| formula | space group | case | functional | remark | calculated band gap Eg [eV] | experimental value |
|---|---|---|---|---|---|---|
| tetragonal ordered Hg0.5Zn0.5Te | P-4m2, No. 115 | -1.5% biaxial strain in the (001) plane | evGW@r2SCAN | - | 0.96 | - |
| Ti4In | Immm | - | HSE06 | - | 0.00 | - |
| orthorhombic TaTiB4 | Pmmm, No. 47 | 1 + 1 superlattice | r2SCAN | - | 0.00 | - |
| rhombohedral MnZrO3 | R-3, No. 148 | - | DD-RSH-CAM | - | 6.00 | - |
| VZnGa2 | P4/mmm | - | AM05 | - | 0.00 | - |
| trigonal GaAl2As3 | P3m1, No. 156 | +2% biaxial strain in the (10-10) plane | PBE0-1/3 | - | 2.96 | - |
| Cu2HgBrCl2I | P1 | +1.6% biaxial strain in the (001) plane | r2SCAN+rVV10+SOC | - | 0.54 | - |
| IrNiCuAl | F-43m | - | N12 | - | 0.00 | - |
| rhombohedral MgHfP2 | R-3m, No. 166 | - | HISS | - | 0.00 | - |
| trigonal H2As2ZrO6 | P-3m1, No. 164 | - | HSE06+D3 | doubtful: two programs disagree under rVV10 | 6.07 | - |
| Na2LiWO3F3 | R3 | - | HSE06 | - | 6.16 | - |
| rhombohedral Mg4ZnS3Se2 | R3m, No. 160 | +1% biaxial strain in the (0001) plane | SCAN0 | - | 4.24 | - |
| rhombohedral CsBiS2 | R3m, No. 160 | on the lattice of TlBiS2 | PBEsol | - | 0.95 | unstrained CsBiS2 (γ): band gap 1.1 eV |
| K2H2I3Br | P3m1 | - | HSE06 | - | 4.87 | - |
| rhombohedral ScZrPSe | R3m, No. 160 | - | r2SCAN | - | 0.00 | - |
| InBNP | P3m1 | at 2.5 GPa | PBEsol0 | - | 1.47 | - |
| monoclinic HgMoO4 | C2/c, No. 15 | +0.8% uniaxial strain along [100] | LDA | - | 2.10 | - |
| monoclinic CdHgZn2Se4 | Cm, No. 8 | - | DD-RSH-CAM | - | 1.71 | - |
| monoclinic ordered Sn0.125Si0.875 | Cm, No. 8 | +0.8% biaxial strain in the (001) plane | optB86b-vdW | - | 0.30 | - |
| BaSrTlTaO6 | F-43m | - | PBEsol | - | 2.74 | - |
| rhombohedral KNaSn2Br6 | R3, No. 146 | - | B3PW91 | - | 3.53 | - |
| La2RhAuC | P4/mmm | - | r2SCAN+D3(BJ)+SOC | - | 0.00 | - |
| rhombohedral ScGeSbS4 | R3m, No. 160 | - | HSEsol | - | 0.85 | - |
| alpha-Mg2C3 | - | -3.6% biaxial strain in the (001) plane, other dimensions held | HSE06 | - | 2.73 | - |
| trigonal LiScSTe | P3m1, No. 156 | on the lattice of LiLuSTe | HSE06 | - | 2.10 | - |
| tetragonal NbMoCu6 | P4/mmm, No. 123 | - | SOGGA | - | 0.00 | - |
| A15 Ta3Au | - | - | HSE12 | - | 0.00 | band gap 0 eV (A15, a metal, no gap) |
| tetragonal Sr2Cr3As2O2 | I-4m2, No. 119 | -2% biaxial strain in the (001) plane | HSEsol | - | 0.00 | - |
| MgTiCuZn | F-43m | - | N12-SX | - | 0.00 | - |
| Ca2ZrSnN4 | P2/m | at 2 GPa | HSE12s | - | 2.35 | - |
| monoclinic Ag2NaInI4 | P2/m, No. 10 | - | LDA | - | 0.97 | - |
| monoclinic HfSe2Br2 | C2/m, No. 12 | - | RS-DDH | - | 2.24 | - |